First-principles data

When the aqueous cleavage of the Si-O bond of Si(OSiH3)2(OH)-OSiH3 (a cluster model of SiO2) by H3PO4 with H3O⁺ (3 further explicit waters, etchant at 1 mol/L, its parts already together, associative path) is calculated with r2SCAN-D4/SMD//B3LYP-D4 (remark: this method missed its lab check; in ωB97M-V/SMD it lies below a neighboring minimum, so is no barrier from that side), the Gibbs energy of the third transition state relative to the separated reactants (Si-O breaks, 25 °C) is 63.8 kJ/mol.